Simulation summary

perovskite-phase SrTiO3 with Sn occupying 2 of the Ti sites in 8 formula units, one quasi-random cell, stress-free, space group Cmc21, pseudocubic axes a ≤ b ≤ c by r2SCAN+rVV10 (remark: not checked against measurements; its symmetry isn't settled; omits the quantum motion that keeps real SrTiO3 non-polar; includes local shifts around the defects) -> average Ti polar off-centering along a 0.088 angstrom, mean polar displacement Δ_Ti along b 0.000 angstrom, mean polar off-centring of titanium along the c axis 0.000 angstrom
bare Ru(0001), reaction Ru(EtCp)(NC4H4) → C11H12NRu* + H* (by C-H scission; Ru(EtCp)(NC4H4) = (ethylcyclopentadienyl)(pyrrolyl)ruthenium) at a full inhibitor layer of bis(dimethylamino)dimethylsilane (bound by SiMe2(NMe2)2 → SiC6H17N2* + ½ H2; 1.9 per nm²), 1.57 nm² cell, gas at 10 Pa by transition-state theory on optB88-vdW//r2SCAN+rVV10 (remark: not checked against measurements; an unconfirmed saddle; assumes that the H is carried off; with estimated vibrations) -> lg(r_net / s⁻¹) per site, competing pathways excluded, T = 150 °C -9.2, lg(r_net / s⁻¹) per site, competing pathways excluded, T = 250 °C -7.7, lg(r_net / s⁻¹) per site, competing pathways excluded, T = 350 °C -6.7
a-InGaZnO (In:Ga:Zn = 2:1:1), In atom (bonded to 6 O at 2.10 to 2.47 Å), pristine, quenched model 7 by LAK on r2SCAN geometries (remark: such values missed their lab check, which had only other elements; a learned potential made the glass) -> ¹¹⁵In nuclear quadrupole coupling constant (C_Q) 265 MHz
step H2O* + Cl* → HCl* + OH* on the Si-terminated (112) facet of the tetragonal phase of WSi2 by r2SCAN+rVV10//rev-vdW-DF2 (remark: not checked against measurements) -> ΔE of reaction with adsorbates at infinite separation 0.42 eV
the gas-phase dissociation SnH2(vinyl)⁺ → SnH2 + C2H3⁺ by ωB97M-V//ωB97X-D3(BJ) (remark: not checked against measurements) -> D(0 K) 3.55 eV
Mg_3/Gr, putative global minimum, unreacted with the surface by r2SCAN+rVV10 (remark: this method missed its lab check) -> E_b/n relative to isolated adatoms (positive = attractive) 0.20 eV, energy cost of splitting off one atom as an isolated adatom 0.50 eV, ΔE per atom relative to bulk metal 1.48 eV, cohesive energy per atom of the adsorbed cluster, including its bonding to the surface, vs. free atoms (positive = bound) 0.34 eV
bare W(110), C atom (bonded to 3 H and C) of intact adsorbed acetic acid, coverage 0.88 per nm² by RPBE ΔSCF on r2SCAN+rVV10 geometries (remark: its lab check passed, but had no case like this; at best metastable, as a reacted form is lower) -> binding energy of the C 1s photoemission line (zero at the Fermi level, calibrated using one measured line) 284.88 eV
monoclinic HfO2 in P2_1/c, no. 14, lanthanum incorporated on the hafnium sublattice, q = -1, defect density 1×10²⁰ cm⁻³, without phonon-carrier scattering, orientational average by r2SCAN + T-matrix and Boltzmann transport (remark: this method missed its lab check on dopants that give free carriers; the defect's scattering is probably a little low; the host's anharmonic force constants fit less well than usual) -> lattice thermal conductivity κ_L at 300 K including only the force-constant perturbation of the defect 10.7 W m-1 K-1
an adlayer of SiCl on Co(0001), 0.85 nm² cell by r2SCAN+rVV10//rev-vdW-DF2 (remark: not checked against measurements; its magnetic state may differ from rev-vdW-DF2's) -> ΔE_f per adsorbate at θ = 4.7 nm⁻² (ref. SiH4(g), HCl(g), H2(g)) -1.98 eV, ΔE_f per adsorbate at θ = 5.9 nm⁻² (ref. SiH4(g), HCl(g), H2(g)) -1.95 eV, ΔE_f per adsorbate at θ = 7.1 nm⁻² (ref. SiH4(g), HCl(g), H2(g)) -1.96 eV, ΔE_f per adsorbate at θ = 9.4 nm⁻² (ref. SiH4(g), HCl(g), H2(g)) -1.78 eV, ΔE_f per adsorbate at θ = 10.6 nm⁻² (ref. SiH4(g), HCl(g), H2(g)) -1.62 eV
the gas-phase dissociative electron attachment e⁻ + AlMe3(AsH3) → AlMe3⁻ + AsH3 by ωB97M-V//ωB97X-D3(BJ) (remark: not checked against measurements) -> thermochemical threshold E_th(0 K) 0.49 eV
gas-phase ion-pair formation e⁻ + PhNO2 → C6H4NO2⁺ (SMILES O=[N+]([O-])c1[c]cccc1) (rearranged) + H⁻ + e⁻, parent molecule: nitrobenzene by r2SCAN-D4//ωB97X-D3(BJ) (remark: not checked against measurements) -> thermochemical threshold E_th(0 K) 11.60 eV
amorphous InGaZnO4 of low density (5.53 g/cm³), O atom (bonded to 3 In; 2.94 Å from the defect) at an O vacancy holding two H (charge 0; as two H on metals; the missing O was bonded to 3 In and 1 Ga; nearest metals Ga at 1.9 Å, In at 2.3 Å, In at 2.4 Å, In at 2.8 Å and In at 3.6 Å) by DFT-r2SCAN (remark: not checked against measurements; a learned potential made the glass; includes a lasting rearrangement of the glass; with the core hole its sign may differ) -> ΔE_B(O 1s, initial state) with respect to the pristine-film O average -0.24 eV, initial-state O 1s core-level binding energy shift relative to the same atom in the defect-free structure 0.16 eV